When LaSbY in P4/nmm, #129 is calculated with r2SCAN+D3(BJ)+SOC, the electronic density of states near the Fermi level (within about 0.4 eV) is 0.906 states/eV per atom. We ran SOGGA on the neutral Va_{Cu} defect in Ba₂CuSn₃ in Fmmm, #69 (24-atom cell) and found that its electronic density of states near the Fermi level (within about 0.4 eV) is 0.496 states/eV per atom. When the Ga_{In} defect in Cu₄InPd in F4̄3m, #216 (1 in 4) is calculated with PBEsol, the electronic density of states near the Fermi level (within about 0.4 eV) is 0.375 states/eV per atom. When ordered WGe₀.₈Si₁.₂ in I4mm, #107 is calculated with PBEsol, the electronic density of states near the Fermi level (within about 0.4 eV) is 0.189 states/eV per atom, the Hill shear modulus is 177.9 GPa, the isotropic Young's modulus in the Voigt–Reuss–Hill (VRH) scheme is 418.3 GPa, the C11 is 402.2 GPa, the C12 is 126.8 GPa and the C13 is 100.2 GPa. We ran AM05 on the Ge_{Si} defect (10-fold site) in AuCo₂Si₄ in R3̄m, #166 (1 in 16) and found that its electronic density of states near the Fermi level (within about 0.4 eV) is 0.399 states/eV per atom. When the Ag_{Ge} defect in GeNiPd in P4/nmm, #129 (1 in 8) is calculated with LDA, the electronic density of states near the Fermi level (within about 0.4 eV) is 0.364 states/eV per atom. When the Ga_{Au} defect (next to 9 Au and 3 Sn) in zeta′-Au₅Sn (1 in 20) is calculated with HSE06 (remark: doubtful), the electronic density of states near the Fermi level (within about 0.4 eV) is 0.222 states/eV per atom. When Mn substituting for Ti (site 2 of 3) in Ti4Pt3 in R-3 (1 in 16) is calculated with HSE03 (remark: doubtful: the cells may be in different spin or electronic states, so their differences needn't come from the stated change), the electronic density of states near the Fermi level (within about 0.4 eV) is 0.537 states/eV per atom. We ran PBEsol on AgCa₆Pd₅ in Cmmm, #65 and found that its electronic density of states near the Fermi level (within about 0.4 eV) is 0.346 states/eV per atom. We ran BEEF-vdW on the Ni_{Pd} defect (site 2 of 4) in Bi₂Pd₉Pt in P4/mmm, #123 (1 in 18) and found that its electronic density of states near the Fermi level (within about 0.4 eV) is 1.026 states/eV per atom. When Co₃Ge₃Si in Cm, #8 is calculated with SG4, the electronic density of states near the Fermi level (within about 0.4 eV) is 0.811 states/eV per atom. When V substituting for Ti (site 1 of 3) in ZrTi5C6 in P-3m1 (5% V) is calculated with r2SCAN+SOC, the electronic density of states near the Fermi level (within about 0.4 eV) is 0.162 states/eV per atom. We ran HSE06 on RhRu₆ in C2/m, #12 and found that its electronic density of states near the Fermi level (within about 0.4 eV) is 0.828 states/eV per atom. We ran LDA on AgAlMo₃Nb₃ in R3, #146 and found that its electronic density of states near the Fermi level (within about 0.4 eV) is 1.069 states/eV per atom. We ran WC on the Al_{Ga} defect in AgGaZn in P3m1, #156 (1 in 9) (remark: doubtful) and found that its electronic density of states near the Fermi level (within about 0.4 eV) is 0.342 states/eV per atom. When the P_{N} defect (site 2 of 5) in C₂Hf₄N₅Ti₃ in R3m, #160 (6.67% P) is calculated with HSE06, the electronic density of states near the Fermi level (within about 0.4 eV) is 0.252 states/eV per atom. When InNb₁₂Sb₃ in Pmmm, #47 is calculated with r²SCAN, the electronic density of states near the Fermi level (within about 0.4 eV) is 0.924 states/eV per atom. When the Sn_{Zn} defect in ordered CaMg₁.₅Zn₀.₅ in R3̄m, #166 (1 in 4) is calculated with mBEEF, the electronic density of states near the Fermi level (within about 0.4 eV) is 0.569 states/eV per atom. We ran r²SCAN on Cu₂LaNi in R3m, #160 and found that its electronic density of states near the Fermi level (within about 0.4 eV) is 0.562 states/eV per atom. When CoRhW₂ in P1, #1 is calculated with HSE06, the electronic density of states near the Fermi level (within about 0.4 eV) is 0.617 states/eV per atom. When the Si_{In} defect in Bi2Te3-type indium(III) telluride in R3̄m, #166 (1 in 14) is calculated with LDA, the electronic density of states near the Fermi level (within about 0.4 eV) is 0.399 states/eV per atom. We ran GFN1-xTB (tight binding) on Ge₁₁Sn in C222, #21 and found that its electronic density of states near the Fermi level (within about 0.4 eV) is 0.069 states/eV per atom. When Lu4Te2SeS in P2/m is calculated with r²SCAN, the electronic density of states near the Fermi level (within about 0.4 eV) is 0.351 states/eV per atom, the Hill shear modulus is 34.88 GPa, the isotropic Young's modulus in the Voigt–Reuss–Hill (VRH) scheme is 91.43 GPa, the VRH Poisson's ratio is 0.311, the polycrystalline P-wave velocity is 3.707 km/s and the polycrystalline shear wave velocity is 1.943 km/s. We ran r²SCAN on the neutral Cd_{Ge} defect in Cd₂Ge₂Sr in I4/mmm, #139 (25-atom cell) and found that its electronic density of states near the Fermi level (within about 0.4 eV) is 0.274 states/eV per atom.